DFT results

crystal	space group	system	method	remark	result
WReS4	P-1	-	rev-vdW-DF2	-	D(E) averaged from about 0.4 eV below to about 0.4 eV above EF 0.311 states/eV per atom
Sc4CS3	Cmmm	-	DFT-PBEsol	-	D(E) averaged from about 0.4 eV below to about 0.4 eV above EF 0.317 states/eV per atom
1T-SiTe2	P-3m1	Al substituting for Si, 11.1% Al	HSE06+D3(BJ)	doubtful	D(E) averaged from about 0.4 eV below to about 0.4 eV above EF 0.285 states/eV per atom
yttrium nickel aluminum silicide (Y2NiAl4Si2)	No. 139	-	r2SCAN+rVV10	-	D(E) averaged from about 0.4 eV below to about 0.4 eV above EF 0.306 states/eV per atom
intermetallic Ni2Cu3Al3	No. 189	neutral aluminum on the nickel site, calculated in a cell of 24 atoms	r2SCAN+rVV10	-	D(E) averaged from about 0.4 eV below to about 0.4 eV above EF 0.207 states/eV per atom
intermetallic FeRhNi6	No. 123	cobalt replacing iron, 1 in every 4 substituted	vdW-DF2	-	D(E) averaged from about 0.4 eV below to about 0.4 eV above EF 1.398 states/eV per atom; spin polarization P close to the Fermi level -43.20 %; total magnetization of the cell 27.54 Bohr magnetons; largest on-site spin moment 2.759 Bohr magnetons
Ta2WMoS8	Imm2	As substituting for S (site 4 of 4), 1 in 16	HSE06+D3(BJ)	-	D(E) averaged from about 0.4 eV below to about 0.4 eV above EF 0.383 states/eV per atom
Zr6PtGe2	P31m	neutral Zr vacancy (4-fold site), 27-atom cell	DFT-HSE06	-	D(E) averaged from about 0.4 eV below to about 0.4 eV above EF 0.714 states/eV per atom
TiMnFe2Ir2Al2	No. 115	-	DFT-r2SCAN	doubtful	D(E) averaged from about 0.4 eV below to about 0.4 eV above EF 0.515 states/eV per atom; spin polarization P close to the Fermi level -29.13 %; largest on-site spin moment 3.609 Bohr magnetons
NbPtSi	Pnma	Ir substituting for Pt, 1 in 8	HSE12s	-	D(E) averaged from about 0.4 eV below to about 0.4 eV above EF 0.408 states/eV per atom
La3ZnO6	Cmc21	-	DFT-r2SCAN	-	D(E) averaged from about 0.4 eV below to about 0.4 eV above EF 0.895 states/eV per atom
platinum copper antimonide (Pt6Cu5Sb)	No. 71	-	r2SCAN+SOC	-	D(E) averaged from about 0.4 eV below to about 0.4 eV above EF 0.428 states/eV per atom
Sc3Pt3CuGe2	P31m	Zr substituting for Sc, 1 in 9	vdW-DF3-opt1	-	D(E) averaged from about 0.4 eV below to about 0.4 eV above EF 0.554 states/eV per atom
W2B	I4/mcm	Ga substituting for B, 1 in 8	DFT-r2SCAN	-	D(E) averaged from about 0.4 eV below to about 0.4 eV above EF 0.514 states/eV per atom
lanthanum platinum silver silicide (La2Pt3AgSi4)	No. 115	-	HSEsol	-	D(E) averaged from about 0.4 eV below to about 0.4 eV above EF 0.338 states/eV per atom
intermetallic Ti3Ta2NbRu6	No. 107	-	DFT-PBEsol	-	D(E) averaged from about 0.4 eV below to about 0.4 eV above EF 1.104 states/eV per atom